Calculated properties

P212121 Ag2SiO3(011) on Fd-3m C(110) by r2SCAN+rVV10 with HSE06 band edges => valence offset (film less substrate) -0.0638 eV, conduction offset (film less substrate) -3.35 eV
Pnma LaAsTe(101)/C2/m BaBiO3(010) heterojunction by r2SCAN+rVV10 with HSE06 band edges => valence offset (film less substrate) 0.173 eV, conduction offset (film less substrate) 0.0401 eV
Pmc2_1 AlInN2(100) [wurtzite (11-20)]/F-43m GaAs(110) heterojunction by r2SCAN+rVV10 with HSE06 band edges => valence offset (film less substrate) -1.17 eV, conduction offset (film less substrate) 0.0359 eV
P4mm BaTiO3(210)/I-42d AgInTe2(110) heterojunction, lattice match 2 by r2SCAN+rVV10 with HSE06 band edges => valence offset (film less substrate) -2.50 eV, conduction offset (film less substrate) -0.00767 eV
R3m InSe(0001)/Fm-3m Cs2TeCl6(110) heterojunction by r2SCAN+rVV10 with HSE06 band edges => valence offset (film less substrate) 1.28 eV, conduction offset (film less substrate) -0.784 eV
Pna2_1 ZnGeN2(100)/Pna2_1 MgSiN2(100) heterojunction by r2SCAN+rVV10 with HSE06 band edges => valence offset (film less substrate) 0.505 eV, conduction offset (film less substrate) -1.82 eV
Fm-3m LiCl(100)/P4_2/mnm GeO2(100) heterojunction by r2SCAN+rVV10 with HSE06 band edges => valence offset (film less substrate) 1.80 eV, conduction offset (film less substrate) 5.95 eV
P-3m1 SnS2(0001) on Fm-3m KBr(100) by r2SCAN+rVV10 with HSE06 band edges => valence offset (film less substrate) -0.657 eV, conduction offset (film less substrate) -3.89 eV
P63/m Ba4Ta2O9(0001) on P63cm GdInO3(11-20) by r2SCAN+rVV10 with HSE06 band edges (remark: 4f levels left out) => valence offset (film less substrate) -0.0482 eV, conduction offset (film less substrate) 2.01 eV
Imm2 SrSi6N8(100) on P63mc AlN(10-10) by r2SCAN+rVV10 with HSE06 band edges => valence offset (film less substrate) 1.19 eV, conduction offset (film less substrate) -0.0175 eV
C2/m As2Te3(100)/R-3m Ba3V2O8(0001) heterojunction by r2SCAN+rVV10 with HSE06 band edges => valence offset (film less substrate) 1.38 eV, conduction offset (film less substrate) -3.30 eV
I-42d CuInSe2(110) on Pm-3m BaSnO3(110) by r2SCAN+rVV10 with HSE06 band edges => valence offset (film less substrate) 2.50 eV, conduction offset (film less substrate) 0.653 eV
I-42d CuBSe2(101)/R3c BiAlO3(11-20) heterojunction by r2SCAN+rVV10 with HSE06 band edges => valence offset (film less substrate) 3.06 eV, conduction offset (film less substrate) 1.72 eV
Fm-3m RbI(100)/P4_2/nmc HfO2(001) heterojunction by r2SCAN+rVV10 with HSE06 band edges => valence offset (film less substrate) 1.76 eV, conduction offset (film less substrate) 0.0631 eV
R-3m RbSmSe2(0001) on P63/mmc WSe2(0001) by r2SCAN+rVV10 with HSE06 band edges (remark: 4f levels left out) => valence offset (film less substrate) 1.10 eV, conduction offset (film less substrate) 2.20 eV
Pn-3m Cu2O(110)/P-4m2 CdZnTe2(001) [zincblende (100)] heterojunction by r2SCAN+rVV10 with HSE06 band edges => valence offset (film less substrate) -0.0232 eV, conduction offset (film less substrate) 0.400 eV